First-principles data

crystal	system	functional	remark	ΔE for removal of neutral N to infinity (all atoms frozen) [eV]
β-Si3N4(0001) carrying 6.0 nm⁻² Cl and 6.0 nm⁻² NH	recoil ejection of N from the surface, momentum imparted along the outward normal to N lying 1.73 Å below the uppermost atom and held to the surface by 3 N-Si bonds, 1.50 nm² surface cell at 0 K	r2SCAN meta-GGA	not checked against measurements	10.95